{"formula": "CuPt-ordered In₀.₅Ga₀.₅P", "sg": "R3m, #160", "xc": "r2SCAN", "net magnetization [μ_B/atom]": 0.00}